Simulation summary

Formula, System, Functional, Remark, "Ea,rev [eV]"
H-terminated Si(111) with one H per top-layer Si atom, "etch step (*Si)3SiH + Br2(g) → (*Si)2SiHBr + *SiBr (Br2 breaking the Si-Si back bond), 1.15 nm² cell", RPBE//r2SCAN+rVV10, "r2SCAN+rVV10 missed its lab check on barriers; a ligand bridges two atoms, which the equation doesn't show; a lower path may exist; other bonds change too", 0.27